Relaxed structures from a DFT study of these cases:
- bulk wurtzite AlN; stress-free
- bulk fcc Pt; stress-free
- bulk rock-salt TiN; stress-free
- a shorted capacitor of wurtzite AlN (0001) on Pt(111) and under Ti-ended TiN(111); 8 cation planes thick, fcc Pt and rock-salt TiN strained to fit the film, abrupt single-domain model

They can include metastable forms, forms that only their symmetry keeps from distorting, and reference structures, such as a clean host or a free molecule. Many lattices were held, and may come from another functional. Learned potentials proposed many of the starting structures, and made any amorphous part.

A periodic stack of film and electrode (24 Al, 33 N, 20 Pt and 12 Ti atoms), relaxed in r2SCAN+rVV10 with its third lattice vector free:
89
Lattice="0 5.3705 0 -4.651 2.6853 0 -0.5312 -0.0958 41.2146" pbc="T T T"
Al -1.492 2.433 0.012
Al -4.595 7.807 0.012
N -3.038 5.118 1.808
N -1.489 2.429 1.906
N -4.593 7.804 1.906
Al -3.04 3.34 2.444
Al -4.578 6.005 2.444
Al -1.502 6.004 2.449
N -3.037 3.334 4.349
N -4.58 6.005 4.349
N -1.496 6.005 4.352
Al -1.487 2.43 4.913
Al -3.038 5.114 4.938
Al -4.587 7.8 4.912
N -1.484 2.428 6.82
N -3.035 5.113 6.834
N -4.585 7.798 6.819
Al -3.035 3.32 7.396
Al -4.587 6.01 7.397
Al -1.482 6.009 7.396
N -3.034 3.319 9.3
N -4.585 6.006 9.301
N -1.482 6.006 9.3
Al -1.484 2.425 9.874
Al -3.034 5.11 9.872
Al -4.584 7.796 9.874
N -1.482 2.423 11.779
N -3.032 5.109 11.778
N -4.583 7.794 11.779
Al -3.032 3.318 12.352
Al -4.582 6.004 12.352
Al -1.482 6.004 12.353
N -3.031 3.317 14.258
N -4.581 6.003 14.258
N -1.481 6.002 14.259
Al -1.48 2.422 14.833
Al -3.031 5.107 14.833
Al -4.581 7.793 14.834
N -1.482 2.422 16.749
N -3.033 5.107 16.749
N -4.583 7.792 16.749
Al -4.583 4.212 17.361
Al -1.482 4.212 17.362
Al -3.032 6.897 17.361
Ti -1.483 2.424 19.607
Ti -3.033 5.109 19.607
Ti -4.582 7.795 19.608
N -3.032 3.32 20.733
N -4.585 6.002 20.733
N -1.482 6.002 20.733
Ti -4.582 4.212 21.888
Ti -1.484 4.209 21.887
Ti -3.035 6.897 21.892
N -4.585 2.427 23.106
N -1.482 2.428 23.107
N -3.034 5.11 23.107
Ti -1.482 0.641 24.323
Ti -3.035 3.324 24.337
Ti -4.584 6.009 24.339
N -3.038 1.536 25.444
N -4.58 4.219 25.531
N -1.487 4.213 25.535
Ti -4.565 2.415 26.604
Ti -1.517 2.386 26.609
Ti -3.023 5.164 26.605
Pt -3.139 1.611 28.732
Pt -0.866 0.313 28.792
Pt -0.769 3 28.845
Pt -3.139 4.242 28.85
Pt -2.328 2.881 31.298
Pt -4.663 4.232 31.266
Pt -2.329 5.566 31.255
Pt -4.649 6.926 31.305
Pt -1.231 1.015 33.665
Pt -1.237 3.696 33.745
Pt -3.561 5.039 33.662
Pt -3.559 2.357 33.754
Pt -2.401 5.733 36.002
Pt -4.781 4.367 36.071
Pt -2.395 3.074 36.193
Pt -4.7 7.074 36.188
Pt -3.561 5.041 38.301
Pt -1.341 0.958 38.601
Pt -3.591 2.467 38.632
Pt -1.15 3.622 38.63
N -3.573 3.173 40.683
N -0.525 3.267 40.68
N -1.97 5.951 40.656
Al -3.573 5.025 41.061

A periodic stack of film and electrode (24 Al, 33 N, 20 Pt and 12 Ti atoms), relaxed in r2SCAN+rVV10 with its third lattice vector free:
89
Lattice="0 5.3705 0 -4.651 2.6853 0 -2.8509 0.0546 41.2499" pbc="T T T"
N -4.685 2.668 1.837
N -1.584 2.668 1.837
N -3.135 5.353 1.838
Al -1.585 0.877 2.439
Al -3.135 3.563 2.439
Al -4.686 6.249 2.44
N -1.586 0.877 4.322
N -3.136 3.562 4.322
N -4.686 6.247 4.322
Al -4.686 2.667 4.927
Al -1.586 2.667 4.926
Al -3.136 5.352 4.927
N -4.69 2.666 6.81
N -1.589 2.666 6.809
N -3.139 5.352 6.81
Al -1.589 0.876 7.414
Al -3.14 3.562 7.415
Al -4.69 6.247 7.414
N -1.591 0.875 9.297
N -3.142 3.56 9.298
N -4.692 6.245 9.298
Al -4.693 2.665 9.903
Al -1.592 2.665 9.903
Al -3.142 5.351 9.902
N -4.693 2.665 11.787
N -1.593 2.665 11.786
N -3.144 5.35 11.786
Al -1.593 0.874 12.392
Al -3.143 3.56 12.393
Al -4.694 6.245 12.392
N -1.594 0.875 14.277
N -3.142 3.562 14.278
N -4.695 6.247 14.277
Al -4.693 2.668 14.884
Al -1.593 2.663 14.886
Al -3.146 5.353 14.885
N -4.686 2.671 16.772
N -1.592 2.657 16.775
N -3.152 5.358 16.773
Al -1.593 0.853 17.425
Al -3.125 3.573 17.418
Al -4.712 6.259 17.42
Pt -1.573 4.486 19.66
Pt -1.573 1.777 19.82
Pt -3.878 3.149 19.814
Pt -3.922 5.833 19.814
Pt -3.093 1.799 22.247
Pt -5.418 3.141 22.227
Pt -3.089 4.489 22.225
Pt -5.424 5.833 22.223
Pt -2.232 0.455 24.608
Pt -4.552 1.806 24.607
Pt -2.218 3.14 24.605
Pt -4.55 4.485 24.611
Pt -3.709 3.145 26.99
Pt -6.053 4.467 26.996
Pt -3.736 5.834 26.995
Pt -6.048 7.166 26.979
Pt -5.199 3.098 29.421
Pt -2.927 4.531 29.414
Pt -5.3 5.784 29.438
Pt -2.922 1.79 29.525
Ti -6.017 3.633 31.649
Ti -2.872 3.556 31.643
Ti -4.409 6.309 31.651
N -4.429 4.5 32.711
N -5.984 7.19 32.712
N -2.885 1.813 32.808
Ti -4.431 2.703 33.936
Ti -5.986 5.393 33.946
Ti -2.881 5.39 33.929
N -5.981 3.605 35.142
N -2.883 3.606 35.142
N -4.434 6.29 35.143
Ti -2.885 1.814 36.32
Ti -4.427 4.506 36.336
Ti -5.986 7.193 36.337
N -4.437 2.721 37.561
N -5.979 5.405 37.562
N -2.882 5.398 37.554
Ti -5.995 3.62 38.582
Ti -2.883 3.608 38.582
Ti -4.421 6.306 38.582
N -5.984 3.617 40.608
N -2.885 3.617 40.608
N -4.437 6.301 40.608
Al -4.435 2.721 41.203
Al -5.986 5.407 41.203
Al -2.885 5.407 41.201
